crystal	system	method	remark	¹⁷O QCC (C_Q) [MHz]
reduced-density amorphous InGaZnO4 (ρ = 4.75 g cm⁻³)	O atom (bonded to 1 In and 2 Zn; 2.83 Å from the defect) at interstitial H (charge -1; as a hydroxyl; nearest metals Ga at 2.4 Å, Zn at 2.6 Å, In at 2.8 Å, Zn at 3.3 Å and Zn at 3.4 Å)	LAK on r2SCAN geometries	such values missed their lab check; a learned potential made the glass; metals trap two of the electrons, and in HSE06 such forms are almost never as stable as charge +1; includes a lasting rearrangement of the glass	3.79